DFT results

At the RPBE level, the (112) surface of tetragonal ThGa<sub>2</sub> (I4<sub>1</sub>/amd) (remark: on (112), C next to Ga, O to Th) shows a DFT-RPBE CO<sub>2</sub> dissociation barrier relative to the adsorbed molecule of 0.94 eV, a RPBE energy of CO<sub>2</sub> fragments coadsorbed on neighboring sites of -0.94 eV and a transition-state energy E<sub>TS</sub> for dissociative adsorption of CO<sub>2</sub> with the RPBE functional of -0.32 eV.